{"formula": "dissociation step *CCCCC → *CCCC + *C on the (111) facet of Al3Sc terminated by both Al and Sc", "xc": "RPBE//rev-vdW-DF2", "remark": "not checked against measurements; an adsorbed atom has sunk below the surface", "reaction energy (each species adsorbed separately) [eV]": 0.14}